GGA-PBEsol predicts that randomly distributed substitutional Ti on Si sites in TiSi [Pnma, no. 62] (12.0 per 100 lattice sites, or 24% of the Si sites) (remark: the lattice partly rebuilt itself on relaxing; a cell changed shape, which a film might not allow) has a shortest distance from Si to the nearest Si of 2.35 Å, a shortest distance from Si to the nearest Ti of 2.42 Å and a shortest distance from Ti to the nearest Ti of 2.42 Å.